DFT results

aqueous [Sb(OH)5(H2O)], octahedral, singlet; B3LYP-D4/C-PCM with 12 explicit outer waters; mean Sb–OH bond distance 2.000 Å; mean bond length ⟨Sb–Ow⟩ 2.140 Å; mean number of H-bonds donated by the solute to the outer waters 6; average number of H-bonds accepted from outer-shell waters 5.7